Calculated properties

Calculations on La2ReO5 [I4/m] with G0W0 with spin-orbit coupling yield a computed energy band gap of 2.30 eV. Calculations on MgCd2Se2S [Cmc21] with r2SCAN meta-GGA yield a computed energy band gap of 1.97 eV. Calculations on HfV2O6 [Pbcn] with r²SCANh yield a computed energy band gap of 1.47 eV. With HSE06 hybrid DFT, we obtain for RbMg4P3 [R-3m] a computed energy band gap of 1.88 eV.